Computed values

* amorphous In-Ga-Zn oxide (In:Ga:Zn = 2:1:1), Ga atom (bonded to 4 O at 1.83 to 1.88 Å), defect-free, quenched sample 6: r2SCAN (remark: such values missed their lab check; a learned potential made the glass) C_Q (e²qQ/h) of ⁷¹Ga 18.8 MHz, asymmetry ηQ of the quadrupole coupling tensor 0.57